Simulation summary

| compound | symmetry | system | method | remark | result | measured |
|---|---|---|---|---|---|---|
| Ga2InSc3N6 | C2 | - | PET-OMat-S+D3(BJ) (machine-learned potential) | - | shear modulus (Hill average) 111.7 GPa; Young's modulus (Hill average) 283.3 GPa; highest zone-centre vibration of the computed cell 644.6 cm⁻¹; energy of mixing from ScInN2 and ScGaN2 in the C2 structure 14.13 meV/atom; Poisson's ratio (Hill average) 0.268; longitudinal speed of sound in a polycrystal 7.694 km/s | - |
| gallium phosphide (GaP) | C2/m | neutral vacant P site (Va_P), 36-atom supercell at -1% (11-20) epitaxial strain | DFT-PBE | - | calculated widest gap near the Fermi level 0.502 eV; calculated gap between filled and empty levels 0.000 eV | undoped GaP (phase not stated): band gap 2.26 eV (near room temperature) |
| NiCuAl | P3m1 | - | DFT-PBEsol | - | lattice constant a 2.651 Å; lattice constant c 5.969 Å | - |
| cadmium metastannate (CdSnO3) | R32 | N atom occupying an O lattice site (N_O) (4-fold site), 16.7% N substitution | DFT-PBEsol | - | calculated gap between filled and empty levels 0.000 eV | - |
| Ru2PSb | Pmn21 | (100) surface, 9.4 Å film | DFT (r2SCAN) | doubtful: it includes the strain energy of another functional's geometry | surface energy 1.25 J/m2 | - |
| Al2RhLi | I4/mmm | neutral vacant Rh site (Va_Rh), 32-atom supercell at +2% (001) epitaxial strain | DFT-PBEsol | - | mean outward shift of the defect site's first shell of neighbours 0.046 Å; largest shift of a host atom 0.061 Å | - |
| InAl2Ga3Sb6 | Cm | - | MACE-MPA-0 (machine-learned potential) | doubtful: the cell and its end members may not have kept one structure | energy of mixing from GaAlSb2 and GaInSb2 in the Cm structure 6.317 meV/atom | - |
| InPdLi2 | F-43m | neutral vacant Li site (Va_Li) (next to 4 In and 4 Li), vs. pure elements, 32 atoms/cell | PET-MAD-S 1.6 (machine-learned potential) | - | defect formation energy 0.82 eV | - |
| spinel In2MnO4 | - | - | SevenNet-0 (machine-learned potential) | not the ground state | volume 13.8 Å³/atom | - |
| GaInPAs | R3m | (11-20) face, 4.1 Å thick | DFT-PBE | - | electron affinity 3.60 eV | - |
| Pd7Se2 | P21/c | (010) face, 5.3 Å thick | DFT (r2SCAN) | - | density of states within about 0.2 eV of the Fermi level 0.804 states/eV per atom | - |
| indium phosphide (InP) | - | (110) face, 12.5 Å thick | DFT (LDA) | doubtful: it includes the strain energy of another functional's geometry | surface energy 0.79 J/m2 | surface energy 0.86 J/m² (single crystal, (110) face, indentation bend fracture) |
| Ga4In2P3As3 | P1 | - | DFT (r2SCAN) | - | bulk modulus 73 GPa | - |
| FeCo | R-3m | - | DFT-PBE | - | density of states within about 0.2 eV of the Fermi level 1.090 states/eV per atom; mean Fermi velocity 2.895 10⁵ m/s; spin polarisation near the Fermi level -64.20 %; largest spin moment on one atom 2.488 μB | FeCo (CuZn type, Pm-3m): ordered moment 3 μB (for Fe, ordered state) |
| InScN2 | C2/m | (010) face, 6.5 Å thick | DFT (LDA) | doubtful: it includes the strain energy of another functional's geometry | surface energy 2.26 J/m2 | - |
| InSc6YN8 | Cmmm | neutral antisite In on the Sc sublattice (In_Sc) (site 2 of 3), supercell of 32 atoms | DFT-PBE | - | mean outward shift of the defect site's first shell of neighbours 0.061 Å; largest shift of a host atom 0.064 Å | - |
| 2H-silicon carbide | P63mc | B atom occupying a C lattice site (B_C), +1.5% biaxial strain in the (0001) plane, 1/18 doping | DFT (r2SCAN) | doubtful: it includes the strain energy of another functional's geometry | substitution energy 2.40 eV | - |
| Zn2Cd3BeS6 | P3m1 | Ag atom occupying a Cd lattice site (Ag_Cd) (site 1 of 3), 1/9 substitution | DFT-PBEsol | - | substitution energy 1.64 eV | - |
| Ga2SeS | P63mc | Cl atom occupying a S lattice site (Cl_S), 25% Cl-doped, under -1.5% (0001) epitaxial strain | PBE+D3(BJ) | - | calculated gap between filled and empty levels 0.000 eV | - |
| Ta2C | - | (10-10) film, about 11 Å thick, with Mo for the outermost Ta | DFT-PBEsol | - | mean distance to the nearest neighbour 2.131 Å; height between the outermost atoms 9.043 Å; distance from a replaced site to the nearest atom of the rest of the film 2.041 Å | - |
| TiMo2NbN4 | P2/m | - | WC | - | density of states within about 0.4 eV of the Fermi level 0.334 states/eV per atom | - |
| Sn2CuAg5 | P21/m | Bi atom occupying a Sn lattice site (Bi_Sn) (next to 11 Ag and 1 Cu), 25% Bi substitution | DFT-PBEsol | - | density of states within about 0.4 eV of the Fermi level 0.257 states/eV per atom | - |
| ZrHfS4 | P21/m | 2D sheet, 1 monolayer | vdW-DF | doubtful: it includes the strain energy of another functional's geometry | energy of formation -1.75 eV/atom | - |
| MnP-type chromium arsenide | - | (010) face, 5.4 Å thick | SevenNet-0 (machine-learned potential) | - | surface energy 1.19 J/m2 | - |
| Zn3Be2S2Te3 | Cm | - | GLLB-SC | - | hole mass (harmonic mean over directions) 0.334 m_e | - |
| LiSbSe2 | P21/m | (010) face, 11.5 Å thick | PET-OMat-S+D3(BJ) (machine-learned potential) | doubtful | surface energy 0.38 J/m2 | - |
| rock-salt lead telluride | - | (001) face, 9.7 Å thick | rev-vdW-DF2 | doubtful: it includes the strain energy of another functional's geometry | surface energy 0.36 J/m2 | - |
| Al2InP2As | P3m1 | (11-20) face, 8.0 Å thick | revTPSS | - | calculated band gap 1.24 eV | - |
| GeSb2Se4 | - | I atom occupying a Se lattice site (I_Se) (site 4 of 4) in a sheet, 1/16 substitution | r2SCAN+rVV10 | doubtful: the moment doesn't fit the electron count, so bands are partly filled on this k-mesh | net spin moment of the cell 0.778 μB; largest spin moment on one atom 0.083 μB | - |
| NbVS4 | P-6m2 | neutral vacant S site (Va_S) (next to 3 V), supercell of 24 atoms | PBE+D3(BJ) | - | mean outward shift of the defect site's first shell of neighbours 0.213 Å; largest shift of a host atom 0.609 Å | - |
| BaLi4P2 | I41/amd | (110) face, 4.9 Å thick | DFT-PBEsol | - | mean distance to the nearest neighbour 2.452 Å; distance between the film's outermost nuclei 3.369 Å; shortest distance between two atoms 2.267 Å | - |
| BiPd2SrP | I4mm | (110) face, 4.4 Å thick | DFT (r2SCAN) | - | mean distance to the nearest neighbour 2.529 Å; distance between the film's outermost nuclei 3.702 Å; shortest distance between two atoms 2.297 Å | - |